Computed values

When spinel CuAl5S8 is calculated with r2SCAN, the rms displacement along one axis at 298 K (Cu) is 0.098 Å, the rms displacement along one axis at 298 K (Al) is 0.084 Å and the rms displacement along one axis at 298 K (S) is 0.077 Å.
We ran r2SCAN on K3Rh(C2O4)2Cl2·4H2O in C2/m and found that its rms displacement along one axis at 298 K (K) is 0.168 Å, its rms displacement along one axis at 298 K (Rh) is 0.112 Å, its rms displacement along one axis at 298 K (H) is 0.235 Å, its rms displacement along one axis at 298 K (C) is 0.133 Å, its rms displacement along one axis at 298 K (O) is 0.163 Å and its rms displacement along one axis at 298 K (Cl) is 0.144 Å.
When ZnSeO3·H2O in P2_1/c is calculated with r2SCAN+rVV10, the rms displacement along one axis at 298 K (Zn) is 0.109 Å, the rms displacement along one axis at 298 K (H) is 0.183 Å, the rms displacement along one axis at 298 K (Se) is 0.098 Å and the rms displacement along one axis at 298 K (O) is 0.118 Å.
We ran r2SCAN on ordered Sr0.25Ca0.75O in Pm-3m and found that its rms displacement along one axis at 298 K (Sr) is 0.066 Å, its rms displacement along one axis at 298 K (Ca) is 0.076 Å and its rms displacement along one axis at 298 K (O) is 0.083 Å.
We ran r2SCAN on CaPd2Si2 in I4/mmm and found that its rms displacement along one axis at 298 K (Ca) is 0.088 Å, its rms displacement along one axis at 298 K (Pd) is 0.082 Å and its rms displacement along one axis at 298 K (Si) is 0.081 Å.
When CaScIrO6 in P-31c is calculated with r2SCAN, the rms displacement along one axis at 298 K (Ca) is 0.089 Å, the rms displacement along one axis at 298 K (Sc) is 0.088 Å, the rms displacement along one axis at 298 K (Ir) is 0.071 Å and the rms displacement along one axis at 298 K (O) is 0.095 Å.
When YSc5N6 in C2/m is calculated with r2SCAN, the rms displacement along one axis at 298 K (Y) is 0.052 Å, the rms displacement along one axis at 298 K (Sc) is 0.059 Å and the rms displacement along one axis at 298 K (N) is 0.064 Å.
When Ba4CeMn3O12 in R-3m is calculated with r2SCAN+U, the rms displacement along one axis at 298 K (Ba) is 0.090 Å, the rms displacement along one axis at 298 K (Ce) is 0.060 Å, the rms displacement along one axis at 298 K (Mn) is 0.062 Å and the rms displacement along one axis at 298 K (O) is 0.093 Å.
When CeB2O4Cl in P-1 is calculated with r2SCAN+U, the rms displacement along one axis at 298 K (Ce) is 0.079 Å, the rms displacement along one axis at 298 K (B) is 0.083 Å, the rms displacement along one axis at 298 K (O) is 0.097 Å and the rms displacement along one axis at 298 K (Cl) is 0.122 Å.
When SrIrGe3 in I4mm is calculated with r2SCAN, the rms displacement along one axis at 298 K (Sr) is 0.091 Å, the rms displacement along one axis at 298 K (Ir) is 0.071 Å and the rms displacement along one axis at 298 K (Ge) is 0.089 Å.
We ran r2SCAN on Zr4Fe2N in Fd-3m and found that its rms displacement along one axis at 298 K (Zr) is 0.072 Å, its rms displacement along one axis at 298 K (Fe) is 0.097 Å and its rms displacement along one axis at 298 K (N) is 0.069 Å.
When LuTiO3 perovskite is calculated with r2SCAN+U, the rms displacement along one axis at 298 K (Lu) is 0.071 Å, the rms displacement along one axis at 298 K (Ti) is 0.060 Å and the rms displacement along one axis at 298 K (O) is 0.080 Å.